formula & case & method & remark & quadrupole coupling C_Q of ¹¹⁵In [MHz] & field-gradient asymmetry η \\
\hline
amorphous In-Zn-O with In:Zn = 2:1 & In atom (bonded to 6 O at 2.05 to 2.48 Å), defect-free, quenched sample 3 & r2SCAN & such values missed their lab check, which had only other elements; a learned potential made the glass & -279 & 0.17 \\